Simulation summary

When the (11-20) surface of In3Al2P5 (R3m) (6.1 Å film) is calculated with DFT-PBEsol, the ionization energy is 5.48 eV.
We ran r2SCAN+rVV10 on an ultrathin sheet of hafnium ditelluride (HfTe2) and found that its electron affinity is 4.77 eV.
When RhPb2 (I4/mcm, #140) is calculated with DFT-PBE, the lattice constant a is 6.802 Å, the unit-cell parameter c is 5.921 Å, the mass per unit volume is 12.54 g cm⁻³, the average nearest-neighbor distance is 2.939 Å and the shortest interatomic distance is 2.939 Å. Measurements on it find a = 6.65, c = 5.85 Å (CuAl2 type (C16)).
We ran DFT (LDA) on Al4As3F3(010) surface (Cm, #8) (7.9 Å thick layer) and found that its electron affinity is 3.98 eV.
We ran DFT-PBE on a thin (001)-oriented layer of RuCoSi2 (thickness of about 9 Å, with substitution of the outermost Ru by Ir) and found that its workfunction is 4.65 eV.
When the (10-10) surface of MgS (P63mc) (3.5 Å film) is calculated with DFT-PBEsol, the average nearest-neighbor distance is 2.350 Å, the film thickness t from the outermost nuclear positions is 3.081 Å and the shortest interatomic distance is 2.345 Å.
When an ultrathin sheet of BiSbTe3 (P2_1/m, #11) (2-layer) is calculated with SevenNet-l3i5+D3(BJ) (machine-learned potential), the cleaving energy is 0.45 J/m^2.
When rock-salt rubidium fluoride(001) surface (Fm-3m, #225) (16.8 Å thick layer) is calculated with WC, the electron affinity is 0.75 eV.
We ran DFT-PBEsol on CuBi(10-10) surface (P6_3/mmc, #194) (11.3 Å thick layer) and found that its workfunction is 4.06 eV.
We ran PBE+U on a N_O center (site 2 of 4) in BST50 (BaSrTi2O6) (Amm2, #38) (doped with 8.33% nitrogen) and found that its calculated largest energy gap near the Fermi level is 1.303 eV and its calculated electronic gap between occupied and empty levels is 0.560 eV. In experiments on Ba0.5Sr0.5TiO3 (alloy, Pm-3m), the optical gap is 3.05 eV (film, spin-coated at 5500 rpm on Si, annealed at 850 C, Tauc plot from reflectance).
We ran HSE03 on InGaAl2P4 (R3m, #160) and found that its calculated largest energy gap near the Fermi level is 1.783 eV and its calculated electronic gap between occupied and empty levels is 1.783 eV.
When Hf4Sn3 (P6/mmm, #191) is calculated with DFT-PBEsol, the formation energy is -0.14 eV per atom.
We ran rev-vdW-DF2 on an ultrathin sheet of In2TeSe (Pmn2_1, #31) (thickness 1 layer) and found that its cleaving energy is 0.24 J/m^2.
We ran DFT-r2SCAN on GeSb2Se4 (R3m) (remark: doubtful) and found that its electron effective mass m* is 0.18 m₀.
When a thin (110)-oriented layer of mercury telluride (HgTe) (slab thickness of about 14 Å) is calculated with DFT-PBE, the lattice constant a is 4.707 Å, the b-axis length is 6.657 Å, the average nearest-neighbor distance is 2.827 Å and the separation of the outermost nuclei along the surface normal is 12.27 Å.
When a V_Ge^× center (site 3 of 11) in PbGe11 (P3m1, #156) (supercell size: 48 atoms) is calculated with DFT-PBE (remark: doubtful), the N(E) within ~0.4 eV of EF is 0.210 states/eV per atom.
When potassium tellurite (K2TeO3) (P-3, #147) is calculated with DFT-PBEsol, the formation energy is -1.56 eV per atom.
We ran DFT-PBE on chalcopyrite copper indium telluride(110) surface (8.9 Å thick layer) and found that its electron affinity is 4.03 eV.
When NbWAl6 (P4/mmm, #123) is calculated with DFT-r2SCAN, the formation energy is -0.31 eV per atom.
We ran DFT-PBE on a v_V^× center (8-fold site) in TaNbV2O10 (Pm, #6) (supercell size: 28 atoms) (remark: doubtful: the result may have an error that comes from the set-up or the analysis) and found that its mean outward displacement of first-shell atoms from the defect site is -0.186 Å.
We ran DFT-PBEsol on an ultrathin sheet of CuSnO2 (P4mm, #99) (3-layer) (remark: doubtful) and found that its N(E) within ~0.2 eV of EF is 0.385 states/eV per atom.
When a Sb_Nb center (site 2 of 2) in TaNb2WO8 (Cmm2, #35) (doped with 25% antimony) is calculated with DFT-PBEsol, the lattice constant a is 6.893 Å, the b-axis length is 6.932 Å, the unit-cell parameter c is 5.973 Å, the average of the 6 shortest interatomic distances from the doping site is 2.271 Å and the relative change in volume per atom is 3.256 %.
We ran DFT-PBEsol on Fe2CoPd(110) surface (P4/mmm, #123) (7.6 Å thick layer) and found that its magnetic moment is 1.98 μ_B/atom.
When C substituting for Ge (site 3 of 6) in SiGe (P3m1) (1 in 18) is calculated with DFT-PBEsol (remark: doubtful: it includes the strain energy of another functional's geometry), the substitution energy is 1.22 eV.